DFT results

When CaNi2O5 [Pmmn] is calculated with HSE06 (remark: doubtful), the calculated energy band gap is 1.34 eV.

When the (010) marcasite-type OsTe2 surface (16.0 Å film) is calculated with HSE06, the calculated energy band gap is 0.28 eV.